Simulation summary

With r2SCAN+rVV10, we obtain for a short-circuited metal-insulator-metal stack of W(110), tetragonal P42/nmc Hf₀.₅Zr₀.₅O₂(100) and W(110) (8 cation planes thick, ordered alloy, clamped to the polar phase's lattice, pseudocubic indices, fourfold axis in the plane along the polar phase's long axis, bcc W strained to fit the film, abrupt single-domain model) (remark: the same calculation in HSE06 missed its lab check) an electron barrier (mean of both interfaces) of 1.15 eV and a hole barrier (mean of both interfaces) of 3.70 eV.
With PBEsol with a finer k-mesh on r2SCAN+rVV10 geometries, we obtain for a shorted capacitor of wurtzite Al0.67Sc0.33N (0001) between Pt(111) electrodes (8 cation planes thick, ordered alloy with zigzag chains of the rarer cation, fcc Pt strained to fit the film, abrupt single-domain model, with Si in place of all the outermost cations at its top interface, polarized toward the top interface) (remark: the same calculation in HSE06 missed its lab check; an electrode reconstructed) an electron barrier (interface that the polarization points away from) of 1.40 eV, an electron barrier (interface that the polarization points toward) of 2.09 eV, a hole barrier (interface that the polarization points away from) of 1.35 eV and a hole barrier (interface that the polarization points toward) of 0.66 eV.
With spin-polarized r2SCAN+rVV10 on geometries relaxed without spin, we obtain for a short-circuited metal-insulator-metal stack of hexagonal wurtzite AlN(0001) with RuO₂-terminated SrRuO₃(001) on both sides (8 cation planes thick, cubic perovskite SrRuO3 strained to fit the film, single domain) (remark: the same calculation in HSE06 missed its lab check; an electrode reconstructed; an interface reacted; sensitive to spin) an electron barrier (interface that the polarization points away from) of 3.18 eV, an electron barrier (interface that the polarization points toward) of 2.25 eV, a hole barrier (interface that the polarization points away from) of 1.72 eV and a hole barrier (interface that the polarization points toward) of 2.65 eV.
Calculations on the Al(111)/wz-Al₀.₆₇Sc₀.₃₃N(0001)/Al(111) heterostructure under short-circuit conditions (8 cation planes thick, ordered alloy with zigzag chains of the rarer cation, fcc Al strained to fit the film, abrupt single-domain model, with 1 N removed and 1 O added for each outermost cation at its top interface, polarized away from the top interface) with LDA on r2SCAN+rVV10 geometries (remark: the same calculation in HSE06 missed its lab check) yield an electron barrier (interface that the polarization points away from) of 0.35 eV, an electron barrier (interface that the polarization points toward) of 0.80 eV, a hole barrier (interface that the polarization points away from) of 2.53 eV and a hole barrier (interface that the polarization points toward) of 2.07 eV.